Within r²SCAN+rVV10, the reaction Al-O + HF → Al-F + H-O of one molecule with one Al-O bond in amorphous phase of Zr2Al2O7 (single typical site, bond length 1.85 Å, target Al coordination: 6 O, leaving O coordination: 2 Al and 1 Zr, angles to the bond at O: 111°, 114°) (remark: a learned potential made the glass) is found to have a computed HOMO–LUMO gap at Γ of the initial molecule-free cell of 4.29 eV. Within r²SCAN+rVV10, the reaction La-O + H2O → La-OH + H-O of one molecule with one La-O bond in amorphous phase of La2Si2O7 (at one typical 2.64 Å bond of the attacked LaO8 unit, leaving-group O attached to 1 Si and 3 La, its other bonds at 94°, 98° and 113° to this one) (remark: a learned potential made the glass; the attacked bond doesn't fully break) is found to have a computed cell bandgap at the Γ point after the reaction of 4.77 eV. Within PBE0-D3(BJ) on r²SCAN+rVV10 geometries, the reaction B-N + HF → B-F + H-N of one molecule with one B-N bond in a-SiBCN (8 at.% H, Si28B24N54C8H10 supercell) (single typical site, bond length 1.46 Å, target B coordination: 3 N, leaving N coordination: 1 B and 2 Si, angles to the bond at N: 81°, 83°) (remark: the glass is a bond-switching model; this glass's gap and easiest reactions may be those of defects; the highest of 2 saddles; a higher saddle may lie on the way) is found to have a computed E_LUMO − E_HOMO at Γ for the TS cell of 4.11 eV. Within PBE0-D3(BJ) on r²SCAN+rVV10 geometries, the reaction Hf-O + H2O → Hf-OH + H-O of one molecule with one Hf-O bond in amorphous Hf2Si2O5N2 (at one 2.02 Å bond picked for a low transition state, with the attacked Hf bonded to 3 O and 2 N, and the leaving O to 3 Hf at angles of 122° and 133° to the bond) (remark: a learned potential made the glass; the attacked bond doesn't fully break) is found to have a computed E_LUMO − E_HOMO at Γ for the TS cell of 4.93 eV and a computed cell bandgap at the Γ point after the reaction of 4.95 eV. The reaction Zr-O + H2O → Zr-OH + H-O of one molecule with one Zr-O bond in amorphous phase of ZrO2 (attack at the Zr of one ZrO7 unit, 2.05 Å bond taken as typical, leaving O shared by 3 Zr at 98° and 140° to this bond) was studied in PBE0-D3(BJ) on r²SCAN+rVV10 geometries (remark: a learned potential made the glass; the attacked bond doesn't fully break), where its computed E_LUMO − E_HOMO at Γ for the TS cell equals 5.93 eV and its computed cell bandgap at the Γ point after the reaction equals 5.90 eV. Within PBE0-D3(BJ) on r²SCAN+rVV10 geometries, the reaction Si-O + HCl → Si-Cl + H-O of one molecule with one Si-O bond in H-free amorphous silicon oxycarbide with 9 at.% C (Si42C10O64 model) (one bond chosen for a low TS, 1.65 Å long, coordination 3 O + 1 C at the attacked Si and 2 Si at the leaving O, angle at that O 92°) (remark: the glass is a bond-switching model; the highest of 2 saddles) is found to have a computed E_LUMO − E_HOMO at Γ for the TS cell of 6.70 eV. Within r²SCAN+rVV10, the reaction Si-OH + NH3 → Si-NH2 + H2O of one molecule with one Si-OH bond in amorphous SiO2 with one OH group to six Si (modelled as Si36O75H6) (at one 1.62 Å bond picked for a low product, with the attacked Si bonded to 4 O, and the leaving O to 1 H and 1 Si at an angle of 114° to the bond) (remark: the glass is a bond-switching model; the highest of 2 saddles) is found to have a computed E_LUMO − E_HOMO at Γ for the TS cell of 4.57 eV. Within PBE0-D3(BJ) on r²SCAN+rVV10 geometries, the reaction Si-CH3 + H2O → Si-OH + CH4 of one molecule with one Si-CH3 bond in a-SiCN:H (39 at.% H, Si36N22C28H54) (at one representative 1.87 Å Si–C bond, attacked Si coordinated by 1 H and 3 C, leaving C by 3 H and 1 Si at 105°, 113° and 114° to that bond) (remark: the glass is a bond-switching model) is found to have a computed HOMO–LUMO gap at Γ of the initial molecule-free cell of 5.46 eV, a computed Γ-point band gap of the supercell in the pre-reaction complex of 5.50 eV, a computed E_LUMO − E_HOMO at Γ for the TS cell of 5.40 eV and a computed cell bandgap at the Γ point after the reaction of 5.49 eV.